Calculated properties

WSi₂ [I4/mmm, tetragonal], off-center substitutional H at the W site by r2SCAN + defect scattering theory (remark: not checked against measurements; only the initial slope, as a whole at.% may add far less; spin-orbit coupling would change it) -> Tr(Δρ_0)/(3c) (c → 0) 60.0 μΩ cm per at.%, dilute-limit defect resistivity per at.% for current along a 77.4 μΩ cm per at.%, out-of-plane (c-axis) residual resistivity per at.%, dilute limit 25.0 μΩ cm per at.%